{"formula": "α-cristobalite SiO2(101) with 4.9 single silanols per nm²", "case": "band of the antisymmetric C-H stretch of CH2 bonded to two C (2 modes per cell) at the reacting site after the step O-H* + Ir(MeCp)(chd) → O-Ir(chd)* + MeCpH (chd = 1,3-cyclohexadiene), 1.6 nm² cell", "xc": "GGA-PBEsol", "remark": "not checked against measurements; the product may have lower forms; rough, from few k-points", "IR intensity per cell summed over both in-plane directions [km/mol]": 1.1}